Calculated properties

At the HSEsol level, the monoclinic RbO2F2(100) surface (space group C2/m) (6.7 Å thick layer) shows a theoretical band gap of 0.0 eV.
At the WC level, the (11-20) surface of PtPd2Te3Se3 (space group P3m1) (7.8 Å film) shows a work function of 4.9 eV.